{"compound": "Ia-3 phase of In2O3 in which niobium substitutes for 6.25% of the indium atoms (1.9×10²¹ dopants per cm³)", "system": "periodic array of neutral dopants, site beside 6 O, at the undoped r2SCAN lattice, site symmetry 2, no spin-orbit coupling", "method": "DFT-r2SCAN", "remark": "the same calculation in HSE06 missed its lab check; another form is close in energy, and other methods may prefer it", "theoretical change in the gap between the host-like VBM and CBM on doping [eV]": 0.216}
{"compound": "Li in place of Zn at the 180° domain wall on (11-20) in wurtzite ZnO", "system": "the armchair inversion boundary, charge -1, one defect per 116 Å² of wall, wall moving held flat", "method": "LDA on r2SCAN+rVV10 geometries", "remark": "not checked against measurements", "clean-wall barrier for an equal wall area [eV]": 1.039}
{"compound": "amorphous HfO2 with 6.7×10¹⁴ OH/cm²", "system": "reaction O-H* + HfCp(NMe2)3 → O-Hf(C5H5)(NMe2)2* + HNMe2 (HfCp(NMe2)3 = (cyclopentadienyl)tris(dimethylamido)hafnium) at a full inhibitor layer of hexanethiol (bound by HexSH + OH* → C6H13S* + H2O; 4.2 per nm²), 1.19 nm² cell, gas at 10 Pa", "method": "transition-state theory on ωB97M-V//r2SCAN+rVV10", "remark": "not checked against measurements; from a constrained structure, not a true saddle; one patch of a glass that a learned potential made; the final products' energy is unknown; with estimated vibrations", "log10 of the net turnover frequency in s⁻¹ at 150 °C, neglecting competing reactions": -56.3, "log10 of the net turnover frequency in s⁻¹ at 250 °C, neglecting competing reactions": -46.9, "log10 of the net turnover frequency in s⁻¹ at 350 °C, neglecting competing reactions": -40.5}
{"compound": "gas-phase reaction BMe2(iBu) → BHMe2 + Me2C=CH2", "method": "ωB97M-V", "remark": "this method missed its lab check", "ΔH‡_298K for a single step [kJ mol⁻¹]": 119.0, "single-step Gibbs free energy barrier at 298 K and 1 bar [kJ mol⁻¹]": 127, "single-step Gibbs free energy barrier at 500 K and 1 bar [kJ mol⁻¹]": 131, "single-step Gibbs free energy barrier at 700 K and 1 bar [kJ mol⁻¹]": 135, "single-step entropy of activation, ΔS‡, at 298 K and 1 bar [J/(mol K)]": -28}
{"compound": "amorphous indium-zinc oxide (2:1 In:Zn)", "system": "O atom (bonded to 3 In and 1 Zn; 3.46 Å from the defect) at interstitial H (charge +1; as a hydroxyl; nearest metals In at 2.4 Å, In at 2.7 Å, In at 2.8 Å, In at 2.9 Å and In at 3.3 Å)", "method": "DFT-r2SCAN", "remark": "such values missed their lab check; a learned potential made the glass", "¹⁷O quadrupole coupling constant (C_Q) [MHz]": -1.61, "η (EFG)": 0.46}
{"compound": "amorphous In-Ga-Zn-O (In:Ga:Zn = 1:1:4)", "system": "hydroxyl's H at interstitial H (charge -1; with two electrons trapped on metals)", "method": "LAK on r2SCAN geometries", "remark": "such values missed their lab check, which had only other elements; a learned potential made the glass; most sites may ionize in a larger cell; some sites aren't minima in HSE06; some sites include a lasting rearrangement of the glass; most sites are probably less stable than at charge +1", "²H nuclear quadrupole coupling constant C_Q (mean absolute value, 16 sites) [MHz]": 0.241, "smallest ²H NMR quadrupolar coupling magnitude C_Q in a set of 16 sites [MHz]": 0.151, "²H nuclear quadrupole coupling constant C_Q (absolute value, maximum over 16 sites) [MHz]": 0.295, "spread (1 s.d.) in the absolute value of the nuclear quadrupole coupling constant C_Q of ²H among 16 sites [MHz]": 0.047}
{"compound": "monoclinic ZrO2", "space_group": "P21/c", "system": "S on O's site, charge 0, on the O site with 3 Zr at 2.05 to 2.16 Å", "method": "DFT-r2SCAN", "remark": "such values missed their lab check", "O 1s BE shift vs. defect-free bulk in the initial-state approximation (single atom 3.0 Å from the defect centre, higher-valued of 2 environments at this distance) [eV]": 0.03, "initial-state O 1s BE shift vs. pristine bulk (one atom, 3.1 Å from defect center) [eV]": 0.12, "initial-state O 1s BE shift vs. pristine bulk (one atom, 3.3 Å from defect center) [eV]": 0.05, "initial-state O 1s BE shift vs. pristine bulk (one atom, 3.9 Å from defect center) [eV]": 0.15, "initial-state O 1s BE shift vs. pristine bulk (one atom, 4.0 Å from defect center) [eV]": 0.14, "initial-state O 1s BE shift vs. pristine bulk (one atom, 4.3 Å from defect center) [eV]": 0.24}
{"compound": "bare TiN(100)", "system": "inhibitor layer of dichlorodimethylsilane (bound by SiMe2Cl2 → SiC2H6Cl* + Cl*), 1.78 nm² cell", "method": "RPBE//r2SCAN+rVV10", "remark": "r2SCAN+rVV10 missed its lab check on layers' densities and losses; its electronic state is in doubt", "number of molecules per unit area at saturation (until sites run out or further molecules gain over 0.5 eV less than the first) [molecules per nm²]": 1.7}
{"compound": "CHCHCHCHCC(a) → CCHCHCHCC(a) + H(a) on the Si-terminated (112) face of the tetragonal polymorph of WSi2", "method": "r2SCAN+rVV10//rev-vdW-DF2", "remark": "the same calculation in rev-vdW-DF2 missed its lab check; the surface itself rearranges", "Ea from the adsorbed reactant [eV]": 1.27}
{"compound": "bare Si(100) in the p(2×2) buckled-dimer reconstruction", "system": "P atom (bonded to 2 Si of the surface) of reacted PCl3 (split into P (on Si) and 3 × Cl (on Si)), coverage 0.85 per nm²", "method": "HSE06 ΔSCF on r2SCAN+rVV10 geometries", "remark": "its lab check passed, but had no case like this; other products may be lower", "EB(P 2p3/2) (adsorbate-free surface E_vac = 0, calibrated to one experimental line) [eV]": 133.05}
{"compound": "5-layer stack of WSe2 in AbA BcB AbA BcB CaC stacking", "system": "sites lettered from the bottom, anions in capitals", "method": "DFT (LDA)", "remark": "not checked against measurements; the LDA lacks long-range dispersion", "interlayer adhesion energy per interface [meV/Å^2]": 12.44}
{"compound": "tetragonal rutile tin dioxide", "system": "complex of an oxygen vacancy and tin-site aluminum, charge +2, spin 1/2, about Cs symmetry, nucleus: O with 1 Al at 2.03 Å and 2 Sn at 2.24 to 2.26 Å, with the most spin", "method": "r2SCAN on HSE06 geometries", "remark": "in a test radical the isotropic part was over 25% off the all-electron value", "isotropic hyperfine parameter a for ¹⁷O [MHz]": -90.3, "anisotropic part b of the ¹⁷O hyperfine interaction (A∥ = a_iso + 2b) [MHz]": -110}
{"compound": "gas-phase dissociative ionization e⁻ + B(OEt) → B⁺ + OEt + 2 e⁻", "method": "ωB97M-V//ωB97X-D3(BJ)", "remark": "not checked against measurements; a structure keeps a stray imaginary mode", "thermochemical threshold Eth(0 K) [eV]": 14.53}
{"compound": "surface reaction HCO_ads → CO_ads + H_ads on CoSi(100), Co/Si termination", "method": "RPBE//rev-vdW-DF2", "remark": "the saddle is mainly another motion than the bond's breaking", "Ea from the adsorbed reactant [eV]": 0.36}
{"compound": "interstitial O in a stack of monoclinic HfO2(010) between W(110) electrodes with 5.6 more O per nm²", "system": "9.7 Å from the electrode's outer plane at interface 1, in the monoclinic HfO2, 9.4×10¹³ per cm²", "method": "LAK", "remark": "one site in one model; includes a wider rearrangement of the stack; a lone defect's would differ; only one void was searched; not checked against measurements", "ΔEf at the gate-electrode Fermi level, O2 molecules as reference [eV]": -1.36}
{"compound": "near-interface O vacancy in GeO2/Ge(001)", "system": "3.5 Å into the amorphous GeO2 from interface 2, at a site bonded to 2 Ge", "method": "DFT-HSE06", "remark": "one site in one model", "total spin moment in charge state +1 [μB]": 1, "shortest distance between Ge atoms on opposite sides of the vacancy, charge state +1 [Å]": 5.15, "maximum Hirshfeld spin moment on a single atom (Ge), charge state +1 [μB]": 0.58}
{"compound": "amorphous InGaZnO4", "system": "O atom (bonded to 3 In and 1 Zn at 2.06 to 2.24 Å), defect-free, quenched sample 8", "method": "DFT-r2SCAN", "remark": "such values missed their lab check; a learned potential made the glass; the sign means little, as η is near 1", "¹⁷O quadrupole coupling constant (C_Q) [MHz]": -3.03, "η (EFG)": 0.98}
{"compound": "Al/Sc-terminated Al3Sc(111) with one outermost Al atom replaced by Ta", "method": "rev-vdW-DF2", "remark": "this method missed its lab check on pure metals", "energy to replace one aluminum atom with tantalum using the elemental solids as reservoirs [eV]": 1.97, "segregation energy E_seg with respect to the same type of site at a depth of 4.9 Å (negative if this site is favoured) [eV]": 0.57}
{"compound": "2-butyne adsorbed on α-cristobalite SiO2(101) with 4.9 single silanols per nm²", "system": "coverage 0.61 per nm², intact", "method": "r2SCAN+rVV10", "distortion energy of the surface on adsorption [eV]": 0.10, "E_def(adsorbate) [eV]": 0.00, "interaction energy of the strained adsorbate and surface in the distortion/interaction analysis [eV]": -0.68, "ΔEc,nl on adsorption (nonlocal dispersion term) [eV]": -0.21}
{"compound": "polar o-ZrO2 co-doped on the cation sublattice with Sc (12.5%) and Nb (12.5%)", "system": "stress-free, one quasi-random Zr24Sc4Nb4O64 cell, uniform polarization reversal with oxygen crossing the cation planes, through Pbcm", "method": "r2SCAN+rVV10", "V/N_cation at the transition state [Å^3]": 32.62, "theoretical band gap Eg (at the transition state) [eV]": 3.50}
{"compound": "otherwise H-terminated Si(110)", "system": "reaction Si2H6(g) → SiH3* + SiH3* (dissociative adsorption) at two bonded surface atoms (bare Ge and bare Ge), 1.25 nm² cell", "method": "r2SCAN+rVV10", "remark": "not checked against measurements", "adsorption energy of the reactant before it reacts (negative values mean binding) [eV]": -0.41, "reaction energy from separated reactants to product [eV]": -2.08}
{"compound": "gallium nitride", "space_group": "P63mc", "system": "ordered Al-for-Ga substitution (1 per 6 Ga sites), wurtzite structure, neutral Ga5AlN6 cell of symmetry P31m, in tension along [0001], other stresses relaxed", "method": "DFT-PBEsol", "remark": "not checked against measurements; earlier instabilities weren't tested", "theoretical tensile strength, taken at the first true-stress peak [GPa]": 34.7, "nominal tensile strain at the stress maximum [%]": 14, "ideal tensile strength change (σ_alloy − σ_host)/σ_host [%]": 3.4}
{"compound": "hydroxylated wz-ZnO(0001) (5.6 μ-OH nm⁻²)", "system": "surface Zn atom (bonded to 3 O, and to O of the adsorbate; 1.3 Å below the adsorbate-free surface's top heavy atom; Zn-O 1.96 to 2.00 Å, Zn-adsorbate O 1.93 Å) beside intact adsorbed acetic acid, coverage 0.92 per nm²", "method": "r2SCAN ΔSCF on r2SCAN+rVV10 geometries", "remark": "the slab has an unscreened polarization field; the slab's own field lowers the top's lines by roughly 0.2 eV against the substrate's; its calibration, in a metal, may not carry over; at best metastable, as a reacted form is lower; a bond of the surface opens", "EB(Zn 2p3/2) (adsorbate-free surface E_vac = 0, calibrated to one experimental line) [eV]": 1023.89}
{"compound": "bixbyite In2O3", "space_group": "Ia-3", "system": "Co on In's site, in its lowest form at each charge", "method": "DFT-r2SCAN", "remark": "the supercell may bias an open shell's anisotropy; not checked against measurements", "minimum principal component of the elastic dipole tensor, charge state -1, Fermi level at the valence band maximum (positive for expansion) [eV]": -4.6, "intermediate principal component of the defect elastic dipole in charge state -1, Fermi energy at the valence-band maximum, positive for a defect that expands the host [eV]": -4.2, "largest elastic dipole eigenvalue at charge -1, Fermi energy at the valence-band maximum (positive if the lattice expands) [eV]": -4.1}